Calculated properties

With PBE, we obtain for Mn2TeSe in R-3m a maximum local spin moment of 4.125 μB.
With LDA, we obtain for substitutional bismuth on the molybdenum site in NbMoS4 in P-6m2 (1 of 4 replaced) (remark: doubtful) a mean density of states in a window of roughly ±0.4 eV centred on EF of 0.524 states/eV per atom.
Calculations on a (11-20) thin film of ZrB2 (~9 Å thick) with PW91 yield a mean density of states in a window of roughly ±0.2 eV centred on EF of 0.435 states/eV per atom.
Calculations on a neutral nitrogen vacancy defect (site 4 of 6) in GaAlN2 in Cm (24-atom cell, chemical potentials of the pure elements) with SevenNet-l3i5 (machine-learned potential) yield a defect formation enthalpy ΔHf of 5.3 eV.
Calculations on OsCoSb4 in P2/m with PET-OMat-S (machine-learned potential) yield a lowest q = 0 optical phonon frequency ν_opt (minus sign if imaginary) of 89.82 cm-1.
With PBEsol, we obtain for the AuCdSn2(10-10) surface in P-3m1 (film thickness 3.9 Å) an average nearest-neighbor distance of 2.777 angstrom, a separation of the film's two opposite outermost atomic planes of 2.249 angstrom and a min. internuclear distance of 2.769 angstrom.
Calculations on a neutral Hf vacancy (site 1 of 3) in Hf3ZrSe8 in P2/m (24-atom cell, from the pure elements) with PBE+D3(BJ) yield a defect formation enthalpy ΔHf of 7.1 eV.
With MACE-MPA-0 (machine-learned potential), we obtain for Sc2BiAlO6 in R-3 a ΔHf of -2.8 eV/atom.
With PBE, we obtain for a neutral Al vacancy in Al2NP in R-3m (28-atom cell) a mean density of states in a window of roughly ±0.4 eV centred on EF of 0.141 states/eV per atom.
Calculations on neutral selenium on the tellurium site (site 5 of 5) in Sb4Te5Se in P1 (calculated in a cell of 30 atoms) with PBE0@PBE yield a calculated widest gap in the density of states around EF of 0.753 eV and a calculated E_gap (HOMO-LUMO) of 0.753 eV.
With PBE, we obtain for the (100) surface of MgZnF4 in Cmmm (13.4 Å film) a surface energy of 0.5 J/m².
Calculations on a sheet of CoIrCl6 with HSE06 yield an ionization energy of 7.4 eV.
Calculations on the tetragonal zircon BiVO4(110) surface in I41/amd (film thickness 10.5 Å) with vdW-DF yield a calculated band gap of 2.5 eV.
Calculations on the TaW(100) surface in Cmmm (film thickness 9.6 Å) with PET-MAD-S 1.6 (machine-learned potential) yield a surface energy of 3.5 J/m².
With HSE06@PBE, we obtain for a freestanding sheet of BiSb3Se2Te4 in Pm (2 monolayers) (remark: doubtful) an ionization energy of 4.6 eV.
With PW91, we obtain for the TiMoC2(10-10) surface in R-3m (film thickness 4.4 Å) (remark: doubtful: it includes the strain energy of another functional's geometry) a surface energy of 3.3 J/m².
With PBE, we obtain for the RhCuAl4(100) surface in I422 (film thickness 6.0 Å) a mean density of states in a window of roughly ±0.2 eV centred on EF of 0.636 states/eV per atom.
With r2SCAN+D3(BJ), we obtain for Sb8S6Te5Se in Pm a ΔHf of -0.2 eV/atom.
Calculations on neutral nickel on the platinum site (next to 4 Mn, 4 Ni and 4 Pt) in Mn2Pt3Ni3 in P4mm (32-atom cell, chemical potentials of the pure elements) with r2SCAN (remark: doubtful: it includes the strain energy of another functional's geometry) yield a defect formation enthalpy ΔHf of 0.4 eV.
Calculations on a neutral native cesium interstitial in α-CsCl in Pm-3m (cesium-rich, 32 atoms/cell) with PBEsol yield a defect formation enthalpy ΔHf of 3.8 eV.
Calculations on Ru7Au in Pmm2 (far pair) with PBEsol yield a minimum distance between the two gold atoms of 4.296 angstrom.
Calculations on MgHfTiO5 in Amm2 with PBEsol yield a ΔHf of -3.3 eV/atom.
With PBE, we obtain for the Ga2NP(11-20) surface in P3m1 (film thickness 7.1 Å) a surface energy of 0.3 J/m².
With PBE, we obtain for the CuPt-ordered InGaSb2(11-20) surface (film thickness 6.8 Å) a surface energy of 0.4 J/m².